the aqueous cleavage of the Si-H bond of Si(SiH3)(OH)2-H (a cluster model of silicon) by HF with H3O⁺, 3 further explicit waters, etchant at 1 mol/L, its parts already together, associative path by ωB97M-V/SMD//B3LYP-D4 (remark: this method missed its lab check; the change with temperature is unreliable) → maximum Gibbs energy rise from the reactants or any minimum to a later transition state at 80 °C 77.4 kJ/mol, log10(k_Eyring/s⁻¹) per bond at 80 °C with 1 mol/L pre-associated etchant 1.4
Si-C bond cleavage of the SiF3-CH2OH cluster by molecular HF in aqueous solution (pristine or plasma-exposed low-k film model), associative pathway, 3 additional explicit waters, etchant concentration 1 mol/L by ωB97M-V/SMD//B3LYP-D4 (remark: this method missed its lab check; the change with temperature is unreliable) → maximum Gibbs energy rise from the reactants or any minimum to a later transition state at 80 °C 131.4 kJ/mol, lg(k/s⁻¹) per bond from Eyring theory at 80 °C and c(etchant) = 1 mol/L -6.6
the aqueous oxidation of the Si-Si bond of Si(SiH3)(OH)2-SiH3 (a cluster model of silicon) by ClO⁻, 3 further explicit waters, etchant at 1 mol/L, one-step oxidation by ωB97M-V/SMD//B3LYP-D4 (remark: this method missed its lab check; the change with temperature is unreliable; only the oxidant's O transfer was searched, and its Cl transfer may be much faster) → maximum Gibbs energy rise from the reactants or any minimum to a later transition state at 80 °C 50.7 kJ/mol, lg(k/s⁻¹) per bond from Eyring theory at 80 °C and c(etchant) = 1 mol/L 5.4
aqueous-phase hydrolysis of the Si-Ge linkage by H3O⁺ in the Si(OH)3-GeH3 cluster representing SiGe, associative pathway, 3 additional explicit waters, etchant concentration 1 mol/L by ωB97M-V/SMD//B3LYP-D4 (remark: this method missed its lab check; the change with temperature is unreliable; probably too high, as the hydronium must stay beside the bond; ωB97M-V's barriers for Ge and SiGe are far above those from measured etch rates) → maximum Gibbs energy rise from the reactants or any minimum to a later transition state at 80 °C 136.2 kJ/mol, lg(k/s⁻¹) per bond from Eyring theory at 80 °C and c(etchant) = 1 mol/L -7.3, maximum Gibbs energy rise from the reactants or any minimum to a later transition state at 160 °C 153.4 kJ/mol, lg(k/s⁻¹) per bond from Eyring theory at 160 °C and c(etchant) = 1 mol/L -5.5
the aqueous cleavage of the Cd-Te bond of Cd(OH)(H2O)2-TeH (a cluster model of CdTe) by H3PO4, 3 further explicit waters, etchant at 1 mol/L, a path on which the metal first binds the new group by ωB97M-V/SMD//B3LYP-D4 (remark: this method missed its lab check; the change with temperature is unreliable; the metal has fewer neighbors than in many solids, so may react far more easily than its film; the metal may hold too few waters; ωB97M-V's barriers on metals are below measured ones) → maximum Gibbs energy rise from the reactants or any minimum to a later transition state at 80 °C 50.3 kJ/mol, lg(k/s⁻¹) per bond from Eyring theory at 80 °C and c(etchant) = 1 mol/L 5.4, maximum Gibbs energy rise from the reactants or any minimum to a later transition state at 160 °C 47.9 kJ/mol, lg(k/s⁻¹) per bond from Eyring theory at 160 °C and c(etchant) = 1 mol/L 7.2
Si–F bond-breaking reaction of Si(OH)3-F with water in the aqueous phase, cluster-continuum, 1 added explicit waters, pure H2O, addition–elimination via an adduct by ωB97M-V/SMD//B3LYP-D4 (remark: this method missed its lab check; the change with temperature is unreliable) → maximum Gibbs energy rise from the reactants or any minimum to a later transition state at 80 °C 104.5 kJ/mol, log10 of the Eyring rate constant per bond (s⁻¹) in pure water at 80 °C -2.6, maximum Gibbs energy rise from the reactants or any minimum to a later transition state at 160 °C 117.8 kJ/mol, log10 of the Eyring rate constant per bond (s⁻¹) in pure water at 160 °C -1.3
the aqueous cleavage of the Hf-O bond of Hf(OH)3-OZr(OH)3 (a cluster model of doped or mixed HfO2) by HF with H3O⁺, 3 further explicit waters, etchant at 1 mol/L, its parts already together, a path on which the metal first binds the new group by ωB97M-V/SMD//B3LYP-D4 (remark: this method missed its lab check; the change with temperature is unreliable; the metal has fewer neighbors than in many solids, so may react far more easily than its film; the metal may hold too few waters; ωB97M-V's barriers on metals are below measured ones; forms with a further bridge, which can be much lower, were left out) → maximum Gibbs energy rise from the reactants or any minimum to a later transition state at 80 °C 56.5 kJ/mol, log10(k_Eyring/s⁻¹) per bond at 80 °C with 1 mol/L pre-associated etchant 4.5
aqueous-phase reaction Sc(OH)F(H2O)-NHSc(OH)2(H2O) + H2O2 breaking the Sc-N bond but not the O-O bond of H2O2 (cluster model of ScN), 1 M etchant, 3 more waters treated explicitly, bond from the metal to the incoming group forms first by ωB97M-V/SMD//B3LYP-D4 (remark: this method missed its lab check; the change with temperature is unreliable; the metal has fewer neighbors than in many solids, so may react far more easily than its film; the metal may hold too few waters; ωB97M-V's barriers on metals are below measured ones; forms with a further bridge, which can be much lower, were left out) → Gibbs free energy of activation ΔG‡ at 80 °C for the greatest climb from the reactants or any previously reached minimum (whether or not on the path) 55.9 kJ/mol, lg(k/s⁻¹) per bond from Eyring theory at 80 °C and c(etchant) = 1 mol/L 4.6